Compound	Space group	System	Theory	Remark	Result
SnInBaH	P3m1	-	PET-OMAD-S (machine-learned potential)	-	V/N 25.6 Å^3/atom
Cu3S2	R32	-	HSE06	-	formation energy per atom -0.19 eV atom⁻¹
Sn2SrCs2Se3S	Cm	-	PET-MAD-S 1.6 (machine-learned potential)	-	V/N 34.8 Å^3/atom
Li2AgIrCl6	P-3m1	-	GGA-PBEsol	-	computed band gap 1.79 eV
AuCu7	Fm-3m	-	AM05	-	formation energy per atom 0.00 eV atom⁻¹
CuZn2	P4/nmm	ε_biax = -3.6% in the (001) plane, all other strains zero	PET-OMat-S (machine-learned potential)	-	lowest Γ-point phonon frequency excluding acoustic modes (imaginary reported as negative) 77.68 cm^-1
ordered MgS0.25Se0.75	Amm2	-	GGA-PBEsol	-	V/N 25.2 Å^3/atom
In4CdSb4S	R3m	-	GGA-PBEsol	-	lowest Γ-point phonon frequency excluding acoustic modes (imaginary reported as negative) 23.79 cm^-1; lattice thermal conductivity (κxx + κyy + κzz)/3 at 300 K 4.187 W/(m·K); phonon thermal conductivity perpendicular to the c-axis at 300 K 4.392 W/(m·K); mean phonon thermal conductivity κph at 300 K, excluding phonon-isotope scattering 4.202 W/(m·K)
Ti2CSi	Pmc2_1	-	GGA-PBEsol	without LO-TO splitting	highest phonon wavenumber at q = 0 (without LO–TO splitting) 519 cm^-1
ZnSc2SiO6	R3	-	r²SCAN	-	lowest Γ-point phonon frequency excluding acoustic modes (imaginary reported as negative) 69.31 cm^-1; direction-averaged optical dielectric constant 3.992; long-wavelength refractive index n∞ averaged over polarisation directions 1.998; linear birefringence (e-ray index minus o-ray index) -0.054
Ti4AuInC2	P-6m2	-	MS2	doubtful: the average over energy may be far from the value at the Fermi level itself, and can even change the other way	DOS within ~0.2 eV of EF 0.656 states/eV per atom
Pb4SnSe3Te2	R3m	-	TPSS	doubtful: it includes the strain energy of another functional's geometry	formation energy per atom -0.49 eV atom⁻¹